Computed values

Within RPBE//rev-vdW-DF2, the CHOH adsorbate on Rh(111) precovered with acetylacetonate (acac) at an areal density of 1.3 nm⁻² (1.57 nm² cell, acac: acetylacetonate) (remark: the same calculation in rev-vdW-DF2 missed its lab check on clean surfaces) is found to have a ΔE_form with CH₄, H₂O and H₂ gases as the energy reference of 1.83 eV.
Within r2SCAN+rVV10//rev-vdW-DF2, atomic H adsorbed on Ir(211) precovered with 3.7 Si per nm² (1.09 nm² cell) (remark: the same calculation in rev-vdW-DF2 missed its lab check on clean surfaces) is found to have a ΔEf (vs. H₂(g)) of -0.83 eV and an adsorption energy penalty vs. the clean surface (positive = weaker binding) of 0.09 eV.
Al(EtCp)I adsorbed on Al-terminated Ni2Al3(10-11) was studied in r2SCAN+rVV10//rev-vdW-DF2 (remark: the same calculation in rev-vdW-DF2 missed its lab check; some starts fell apart, so it may be short-lived), where its formation energy (reference phases: Al(s), CH₄(g), HI(g), H₂(g)) equals 4.87 eV.
Within optB88-vdW//rev-vdW-DF2, adsorbed CHCHCC on the Al/Cu-terminated (001) facet of the η2 phase of CuAl (lattice parameters a > c > b) (remark: the same calculation in rev-vdW-DF2 missed its lab check) is found to have a formation energy w.r.t. CH₄(g) + H₂(g) of 5.82 eV.